Simulation summary

Calculations on the (11-20) facet of Al2SrSi2 in P-3m1 (film 10.4 angstroms in thickness) with PET-OMAD-S (machine-learned potential) yield an E_surf of 0.91 J/m².
Calculations on the neutral Zn self-interstitial (Zn(i)) in 6H-zinc monosulfide in P63mc (36-atom simulation cell, S-rich chemical potentials) with PBE yield a ΔEf of 4.53 eV.